Computed values

InP (indium(III) phosphide) (F-43m, #216), ordered alloy with antimony at a site fraction x = 1/8 on the phosphorus sublattice, F-43m In8P7Sb cell, zero net charge, [111] tensile loading, transverse and shear stresses relaxed | PBEsol (remark: not checked against measurements; earlier instabilities weren't tested) | ideal tensile strength (first maximum of the true stress): 11.2 GPa | ε_eng at peak tensile stress: 16.4 % | change in ideal tensile strength relative to the pure host: -10.7 %
tetragonal TaAl3 (tantalum trialuminide) (I4/mmm, #139), D022 structure, [111] tensile loading, all other stress components relaxed to zero | PBEsol (remark: the same calculation in r2SCAN missed its lab check; in r2SCAN an instability sets in before the peak) | ideal tensile strength (first maximum of the true stress): 21.8 GPa
hexagonal WC (tungsten monocarbide) (P-6m2, #187), structure type WC, [0001] tensile test at a constant 8 GPa confining pressure, otherwise relaxed, stress and strain zeroed after hydrostatic loading | r2SCAN (remark: not checked against measurements; in r2SCAN an instability sets in before the peak) | ideal tensile strength (first maximum of the true stress): 119.0 GPa | ε_eng at peak tensile stress: 27.5 %
cubic BaZrO3 (BZO) (Pm-3m, #221), cubic perovskite, ideal tensile test along [111], cell free to relax under zero stress in the other components | HSE06 on r²SCAN geometries (remark: the same calculation in r2SCAN missed its lab check; in r2SCAN an instability sets in before the peak) | estimated ideal tensile strength σ_ideal at the r2SCAN peak-stress strain: 59.6 GPa
Mo (Im-3m), ordered alloy with P on 1 of 16 Mo sites, neutral Mo15P cell of symmetry Pm-3m, in tension along [100], other stresses relaxed | PBEsol (remark: not checked against measurements; earlier instabilities weren't tested) | ideal tensile strength (first maximum of the true stress): 23.9 GPa | ε_eng at peak tensile stress: 12.5 % | change in ideal tensile strength relative to the pure host: -20.7 %
Cu (copper) (Fm-3m, #225), ordered alloy with lithium at a site fraction x = 1/16 on the copper sublattice, neutral Cu15Li cell with Im-3m symmetry, [110] tension, lateral contraction and shears free to relax | PBEsol (remark: not checked against measurements; earlier instabilities weren't tested) | ideal tensile strength (first maximum of the true stress): 5.27 GPa | ε_eng at peak tensile stress: 7.5 % | change in ideal tensile strength relative to the pure host: -7.1 %